First-principles data

Compound  Symmetry  Case  Functional  Remark  Surface energy [J/m2]
PbFCl  P63/mmc  (11-20) surface, 8.5 Å film  SevenNet-l3i5 (machine-learned potential)  -  0.2
TaTiC2  P4/mmm  (110) surface, 4.4 Å film  MACE-MPA-0 (machine-learned potential)  -  2.2
MgZn2S3  R3m  (11-20) surface, 3.8 Å film  PET-OMat-S+D3(BJ) (machine-learned potential)  -  0.6
Na3As-type rubidium arsenide (0001) surface  P6$_{3}$/mmc  21.8 Å film  DFT (PBE)  -  0.2
calcium copper oxychloride (100) surface  I4/mmm  7.7 Å film  r2SCAN meta-GGA  doubtful: it includes the strain energy of another functional's geometry  0.8
ScAg$_{2}$ (001) surface  I4/mmm  17.9 Å film  PET-OMat-S (machine-learned potential)  -  1.2
MoSi2-type Hf2Cu  I4/mmm  (001) surface, 11.0 Å film  r2SCAN meta-GGA  doubtful: it includes the strain energy of another functional's geometry  2.8
HInO2  Pmn21  (100) surface, 6.7 Å film  PBE+D3  doubtful: it includes the strain energy of another functional's geometry  1.2
wurtzite cadmium telluride (11$\bar{2}$0) surface  P6$_{3}$mc  13.8 Å film  MACE-MPA-0 (machine-learned potential)  -  0.1
NaLaO2  I41/amd  (110) surface, 6.8 Å film  PBE+D3  doubtful: it includes the strain energy of another functional's geometry  1.5
LuInO$_{3}$ (0001) surface  R$\bar{3}$  9.8 Å film  SevenNet-l3i5 (machine-learned potential)  -  1.4
TiGe$_{2}$O$_{6}$ (001) surface  C2  11.6 Å film  DFT-LDA  -  0.9